First-principles data

Q: What does r2SCAN+D4 give for HgTeSeS (C2/m) (remark: doubtful: it includes the strain energy of another functional's geometry)?
A: The ΔE_mix vs. C2/m HgTeSe₂ and C2/m HgTeS₂ is 3.634 meV per atom.